Computed values

crystal, space group, theory, result
Sc3PtAg2, Cmmm, r2SCAN, nearest-neighbour bond length d(Sc–Pt) 2.79 Å; nearest-neighbour bond length d(Sc–Ag) 2.89 Å
Sr3Rh2Sb3, Cmcm, r2SCAN+rVV10, nearest-neighbour bond length d(Rh–Sb) 2.63 Å; nearest-neighbour bond length d(Sr–Sb) 3.26 Å
EuBi2, Cmcm, r2SCAN+rVV10, closest Bi–Bi contact distance 3.17 Å; nearest-neighbour bond length d(Eu–Bi) 3.36 Å
Co5Ge2, P63cm, r2SCAN, nearest-neighbour bond length d(Co–Ge) 2.35 Å; closest Co–Co contact distance 2.45 Å